With r²SCAN with semicore states, we obtain for an O atom (bonded to 1 In and 3 Zn at 1.95 to 2.08 Å) in non-crystalline InGaZnO₄ (melt-quench model no. 5, without defects) (remark: such values missed their lab check; a learned potential made the glass; the sign means little, as η is near 1) a ¹⁷O quadrupolar coupling constant C_Q of 2.23 MHz.
With DFT-r2SCAN, we obtain for an O atom (bonded to 2 In and 2 Zn; 3.06 Å from the defect) at an O vacancy holding two H (charge +2; as one H on metal and a hydroxyl; the missing O was bonded to 3 In; nearest metals In at 2.1 Å, In at 2.2 Å, In at 2.9 Å, Zn at 3.5 Å and In at 3.6 Å) in a-InZnO (In:Zn = 1:5) (remark: such values missed their lab check; a learned potential made the glass) a ¹⁷O quadrupolar coupling constant C_Q of -3.61 MHz and an electric-field-gradient (EFG) asymmetry η of 0.47.
Calculations on an O atom (bonded to 1 In, 1 Ga and 2 Zn; 3.36 Å from the defect) at interstitial H (charge +1; as a hydroxyl; nearest metals Ga at 2.3 Å, Ga at 2.3 Å, Zn at 2.4 Å, Zn at 2.5 Å and In at 2.6 Å) in amorphous InGaZnO_x (In/Ga/Zn molar ratio 2/2/1) with LAK on r²SCAN geometries (remark: such values missed their lab check; a learned potential made the glass; includes a lasting rearrangement of the glass) yield a ¹⁷O quadrupolar coupling constant C_Q of -3.46 MHz.
With HSE06 on r²SCAN geometries, we obtain for an O atom (bonded to 2 In and 1 Ga at 1.82 to 2.27 Å) in a-InGaO (In:Ga = 1:1) (melt-quench model no. 3, without defects) (remark: such values missed their lab check; a learned potential made the glass) a ¹⁷O quadrupolar coupling constant C_Q of 6.18 MHz.
With DFT-r2SCAN, we obtain for an O atom (bonded to 3 Ga; 3.80 Å from the defect) at an O vacancy (charge 0; the missing O was bonded to 3 Ga; nearest metals Ga at 1.4 Å, Ga at 1.5 Å, Ga at 2.3 Å, Ga at 3.2 Å and Ga at 3.6 Å) in amorphous Ga2O3 (remark: such values missed their lab check; a learned potential made the glass) a ¹⁷O quadrupolar coupling constant C_Q of 5.49 MHz and an electric-field-gradient (EFG) asymmetry η of 0.29.
With HSE06 on r²SCAN geometries, we obtain for an O atom (bonded to 2 In and 1 Ga; 2.89 Å from the defect) at an O vacancy holding two H (charge +2; as one H on metal and a hydroxyl; the missing O was bonded to 1 In and 2 Ga; nearest metals In at 1.8 Å, Ga at 1.8 Å, Ga at 2.7 Å, Ga at 2.9 Å and Ga at 3.5 Å) in a-InGaO (In:Ga = 3:1) (remark: such values missed their lab check; a learned potential made the glass) a ¹⁷O quadrupolar coupling constant C_Q of -5.30 MHz.